Q: What does r2SCAN give for the (100) surface of In2BAs3 (Imm2) (9.8 Å film)?
A: The electron affinity χ is 4.1 eV.

Q: What does PBEsol give for the point defect V_Si (q = 0) in Ti2SiGe (Pmmm) (32-atom cell, μi = μi(pure element))?
A: The formation energy is 2.1 eV.